First-principles data

Formula, Space group, System, measured, Method, Remark, Calculated electronic band gap [eV]
Zr3TiSe8, Cmmm, [010] axis strained uniaxially by -1.5%, -, r²SCAN, doubtful: the gap is so narrow that the bands may be crossed or inverted, 0.12
UIr2Ge2, I4/mmm, -, -, v2-sregTM, not the ground state, 0.00
AgZnNbO4, I-4, -, -, LAK, -, 2.50
RuIrNi4Al2C, P4/mmm, [110] axis strained uniaxially by +2.4%, -, PBEsol+DMFT, -, 0.00
Pd6Se, R-3m, -, -, AM05, -, 0.00
C3H6CrN2O6, P2_1/m, -1.5% (001) biaxial strain, -, rVV10, doubtful: the cell isn't fully relaxed, 1.25
Mg2Pt2Ga3, C2/m, -, -, vdW-DF-C09, -, 0.00
C8H10Se4, P21, -, -, HSE06+D3, -, 2.38
Mg3PdAu5Zn3, Imm2, -, -, HSEsol, -, 0.00
Zr4Nb5, P-3m1, -, -, GGA-PBEsol, -, 0.00
B1 thallium(I) chloride, -, +2% (110) biaxial strain, "unstrained TlCl (CsCl structure, Pm-3m): band gap = 3.25 eV (4.2 K, indirect, X6+ to R6-)", GGA-PBEsol, -, 2.08
Ti2TaMoNi2, P4mm, -, -, HSE06, -, 0.00